First-principles data

Formula	Case	Functional	Remark	¹⁷⁷Hf isotropic hyperfine parameter a_iso [MHz]	¹⁷⁷Hf anisotropic hyperfine parameter b (A∥ = a + 2b) [MHz]
monoclinic HfO2	Nb substituting for Hf complexed with F substituting for O, charge -1, spin 1/2, on the O site with 3 Hf at a mean 2.08 Å, about C1 symmetry, nucleus: Hf with 7 O at 2.04 to 2.29 Å, 3.31 Å from the atom with the most spin	hybrid DFT (HSE06)	hardly checked against measurements for such a metal; this charge is never the stable one; the isotropic part lacks core polarization	7.55	0.39